Formula & Space group & Theory & Heat of formation [eV per atom] \\
\hline
KNa$_{2}$LaBr$_{6}$ & R3 & r²SCAN+rVV10 & -2.0 \\